DFT (r2SCAN) predicts that CaNi$_{4}$In$_{2}$ (space group I4/mcm, No. 140) has a formation energy of -0.20 eV per atom.
DFT (r2SCAN) gives SrCoRhAs$_{2}$ (space group I-4m2, No. 119) a net magnetic moment of 0.00 μB per atom.
r2SCAN+rVV10 gives KHgF (space group P4/nmm, No. 129) a volume of 23.0 Å³ per atom.
DFT (r2SCAN) gives CaCuSb (space group P63/mmc) a bulk over shear modulus of 1.49, a longitudinal sound speed of 4.54 km/s, a transverse sound speed of 2.70 km/s, a mean sound speed of 2.99 km/s, a Debye temperature of 311 K and a minimum lattice thermal conductivity of 0.68 W/(m K).
DFT (r2SCAN) gives YVSi (space group P4/nmm, No. 129) a net magnetic moment of 0.20 μB per atom.
r2SCAN+U gives NaMn2CrF8 (space group Cmmm) a mean Bader charge (Na) of 0.91 e, a mean Bader charge (Mn) of 1.67 e, a mean Bader charge (Cr) of 2.06 e and a mean Bader charge (F) of -0.79 e.
r2SCAN+U+rVV10 gives KCuMnCl$_{6}$ (space group C2, No. 5) an other spins edge below the valence band top of 0.22 eV and an other spins edge above the conduction band bottom of 0.41 eV.
DFT (r2SCAN) predicts that Sc$_{2}$Ni$_{2}$Ge (space group C2/c, No. 15) has an interband ε2 (3 eV) of 14 and an interband ε2 (5 eV) of 9.1.
r2SCAN+rVV10 predicts that Tl$_{2}$NpGeSe$_{4}$ (space group P2/m, No. 10) has an energy above hull of 44 meV/atom, a cohesive energy of 3.90 eV/atom, a density of 7.68 g/cm³ and a formation energy with spin-orbit coupling of -0.799 eV/atom.
DFT (r2SCAN) predicts that SrPt$_{2}$Zn$_{2}$ (space group I4/mmm, No. 139) has a quadrupole coupling size (Zn) of 3.83 MHz and a highest NQR line (Zn) of 1.15 MHz.
hybrid DFT (HSE06) gives SrCaCe2As4 (space group P2/m) a calculated band gap of 1.07 eV.
r2SCAN+U+rVV10 shifted to the HSE06 gap gives Ag2HgMnCl6 (space group R3) a refractive index at long wavelengths of 2.00, an electronic permittivity of 3.98, a refractive index at 589 nm of 2.07, a birefringence at long wavelengths of 0.144, a birefringence at 589 nm of 0.178 and an onset of direct absorption at 1 per μm of 2.83 eV.
r2SCAN shifted to the HSE06 gap predicts that BaScO(AsO$_{4}$) (space group C2/c, No. 15) has a refractive index at long wavelengths of 1.82, an electronic permittivity of 3.32, a refractive index at 589 nm of 1.85, a birefringence at long wavelengths of 0.124, a birefringence at 589 nm of 0.135 and a Abbe number of 44.
DFT (r2SCAN) gives NaAcOsO$_{6}$ (space group P312, No. 149) a formation energy of -1.93 eV per atom.
r2SCAN with spin–orbit coupling predicts that kotoite-type cadmium orthoborate has a valence spin splitting of 0.00 meV, a valence spin splitting coefficient α of 0.00 eV Å, a conduction spin splitting of 0.00 meV and a conduction spin splitting coefficient α of 0.00 eV Å.
DFT (r2SCAN) gives RhIr2Cu (space group P4mm) a field gradient Vzz (Rh) of 2.55 ×10²¹ V/m², a field gradient's asymmetry (Rh) of 0.00, a field gradient Vzz (Cu) of 0.42 ×10²¹ V/m², a field gradient's asymmetry (Cu) of 0.00, a quadrupole coupling size (Cu) of 2.25 MHz and a highest NQR line (Cu) of 1.12 MHz.